Computed values

Within DFT-r2SCAN, Cs5KAsI3 (C2/m) is found to have a mass per unit volume of 3.58 g cm⁻³, an energy relative to the most stable decomposition products of 24 meV per atom and an E_coh per atom of 2.31 eV per atom.
Within DFT-r2SCAN, TlCu3ZnS3 (Pmm2) is found to have a mass per unit volume of 6.32 g cm⁻³, an energy relative to the most stable decomposition products of 89 meV per atom and an E_coh per atom of 3.39 eV per atom.
Within r2SCAN+rVV10, Ge3MoSe6 (P1) is found to have a mass per unit volume of 5.17 g cm⁻³, an energy relative to the most stable decomposition products of 39 meV per atom and an E_coh per atom of 3.81 eV per atom.
Within DFT-r2SCAN, Fe4Ni3PtSi16 (I4/mmm) is found to have a mass per unit volume of 5.52 g cm⁻³, an energy relative to the most stable decomposition products of 42 meV per atom, an E_coh per atom of 5.00 eV per atom and a N(EF) of 0.33 per eV per atom.
Within DFT-r2SCAN, double perovskite Ba2CaMoO6 is found to have a mass per unit volume of 5.70 g cm⁻³, an energy relative to the most stable decomposition products of -46 meV per atom and an E_coh per atom of 5.83 eV per atom.
Within DFT-r2SCAN, In3Ti2N5 (I4/mmm) is found to have a mass per unit volume of 7.34 g cm⁻³, an energy relative to the most stable decomposition products of 374 meV per atom, an E_coh per atom of 4.53 eV per atom and a N(EF) of 0.28 per eV per atom.
Within DFT-r2SCAN, Rh3Si5 (C2/m) (no spin) is found to have a mass per unit volume of 6.23 g cm⁻³, an E_coh per atom of 5.46 eV per atom and a N(EF) of 0.164 per eV per atom.
ScAl3O6 (Pca21) was studied in DFT-r2SCAN, where its mass per unit volume equals 3.66 g cm⁻³, its energy relative to the most stable decomposition products equals 41 meV per atom and its E_coh per atom equals 6.59 eV per atom.
Within DFT-r2SCAN, RbNa4Hf3Ti4Te14 (P-3m1) is found to have a mass per unit volume of 5.87 g cm⁻³, an energy relative to the most stable decomposition products of 40 meV per atom, an E_coh per atom of 3.86 eV per atom and a N(EF) of 0.24 per eV per atom.
Cu3HgMnSbO6 (C2) was studied in r2SCAN+U, where its mass per unit volume equals 6.69 g cm⁻³ and its energy relative to the most stable decomposition products equals 88 meV per atom.
CrCoAl2 (P4/mmm) was studied in DFT-r2SCAN, where its mass per unit volume equals 5.27 g cm⁻³, its energy relative to the most stable decomposition products equals 29 meV per atom, its E_coh per atom equals 4.20 eV per atom and its N(EF) equals 0.27 per eV per atom.
BaY2SnSe6 (P21/m) was studied in DFT-r2SCAN, where its mass per unit volume equals 5.36 g cm⁻³, its energy relative to the most stable decomposition products equals 62 meV per atom and its E_coh per atom equals 4.56 eV per atom.
Within DFT-r2SCAN, Lu4FeCo3C4 (P42/mmc) is found to have a mass per unit volume of 9.45 g cm⁻³, an energy relative to the most stable decomposition products of 17 meV per atom, an E_coh per atom of 5.94 eV per atom and a N(EF) of 0.26 per eV per atom.
LiCoGe (P4/nmm) was studied in DFT-r2SCAN, where its mass per unit volume equals 5.25 g cm⁻³, its energy relative to the most stable decomposition products equals -2 meV per atom, its E_coh per atom equals 3.62 eV per atom and its N(EF) equals 0.28 per eV per atom.
Lu2NiO5 (C2/m) was studied in r2SCAN+U, where its mass per unit volume equals 8.62 g cm⁻³ and its energy relative to the most stable decomposition products equals 23 meV per atom.
ScGe3 (Cmmm) was studied in DFT-r2SCAN, where its mass per unit volume equals 5.90 g cm⁻³, its E_coh per atom equals 4.30 eV per atom and its N(EF) equals 0.33 per eV per atom.